Simulation summary

compound  symmetry  system  method  quadrupole splitting (Au) [mm/s]  field gradient Vzz (Au) [×10²¹ V/m²]  field gradient's asymmetry (Au)
Rb₂AuH  Cmcm  recoil-free γ-ray resonance absorption by gold-197  r²SCAN+rVV10  2.09  19.6  0.23